CuC2N8·H2O (space group C2/c) was studied in hybrid DFT (HSE06), where its computed band gap equals 4.39 eV.
LiBaAlF6 (space group P21/c) was studied in hybrid DFT (HSE06), where its computed band gap equals 9.87 eV.
Within hybrid DFT (HSE06), monoclinic Na₂Mn₂VTe₆ (space group C2/m) is found to have a computed band gap of 0.00 eV.
U2H2IBr3 (space group P3m1) was studied in hybrid DFT (HSE06), where its computed band gap equals 2.24 eV.
Within DFT (r2SCAN), orthorhombic SrCo₂Al₅ (space group Immm) is found to have a computed band gap of 0.00 eV.
half-Heusler LuAuSn was studied in DFT (r2SCAN), where its computed band gap equals 0.07 eV.
Within hybrid DFT (HSE06), monoclinic Cs₃Y₂PuTe₆ (space group C2/m) is found to have a computed band gap of 1.73 eV.
Ba6Sn2OS (space group Fm-3m) was studied in hybrid DFT (HSE06), where its computed band gap equals 0.00 eV.
Within GW (G0W0@r2SCAN), CdGa4As4S (space group R3m) is found to have a computed band gap of 1.33 eV.
tetragonal Sc₂MgGeC (space group P4/mmm) was studied in DFT (r2SCAN), where its computed band gap equals 0.00 eV.
monoclinic YCl₄ (space group C2/m) was studied in hybrid DFT (HSE06), where its computed band gap equals 4.51 eV.
tetragonal Sr₂BiF₂ (space group I4/mmm) was studied in DFT (r2SCAN), where its computed band gap equals 0.00 eV.